Simulation summary

Calculations on trigonal SSe$_{2}$Sr$_{3}$ [P$\bar{3}$m1] with PBEsol yield a ΔH$_{f}$ of -2.12 eV per atom. With MACE-MPA-0 (machine-learned potential), we obtain for tetragonal NiSiZn$_{2}$ [I4/mmm] a ΔH$_{f}$ of -0.05 eV per atom. With PBEsol, we obtain for tetragonal CCuIrLa$_{2}$ [P4/mmm] a ΔH$_{f}$ of -0.31 eV per atom. Calculations on orthorhombic PbW$_{5}$ [Cmmm] with HSE06 yield a ΔH$_{f}$ of 0.62 eV per atom. With PBEsol, we obtain for tetragonal CuNi$_{2}$Ta [I$\bar{4}$m2] a ΔH$_{f}$ of -0.17 eV per atom. Calculations on orthorhombic N$_{3}$NbTiZr [Imm2] with PBEsol yield a ΔH$_{f}$ of -1.66 eV per atom. With HSE06+D3(BJ), we obtain for orthorhombic F$_{4}$LiRh [Cmmm] a ΔH$_{f}$ of -2.20 eV per atom. With r2SCAN, we obtain for orthorhombic F$_{2}$HNa$_{3}$ [Immm] a ΔH$_{f}$ of -2.06 eV per atom. With optB88-vdW, we obtain for hexagonal AsCuY [P6$_{3}$/mmc] a ΔH$_{f}$ of -0.88 eV per atom. With r2SCAN+D4, we obtain for rhombohedral GaLiTe$_{2}$ [R$\bar{3}$m] a ΔH$_{f}$ of -0.52 eV per atom. Calculations on orthorhombic Ba$_{2}$O$_{4}$Pd [Cmmm] with HSE06 yield a ΔH$_{f}$ of -1.67 eV per atom. Calculations on tetragonal C$_{5}$Si$_{2}$Sn [I$\bar{4}$] with r2SCAN yield a ΔH$_{f}$ of 0.48 eV per atom. With PBEsol, we obtain for monoclinic Ag$_{3}$BrF$_{4}$Na$_{2}$ [Cm] a ΔH$_{f}$ of -1.42 eV per atom. Calculations on tetragonal AuMgPd$_{2}$ [P4/mmm] with r2SCAN yield a ΔH$_{f}$ of -0.55 eV per atom. Calculations on K2SnNbO6 [Fm-3m] with MACE-MPA-0 (machine-learned potential) yield a ΔH$_{f}$ of -2.06 eV per atom. With PBEsol, we obtain for tetragonal O$_{5}$Ra$_{4}$Sr [I4/m] a ΔH$_{f}$ of -2.42 eV per atom.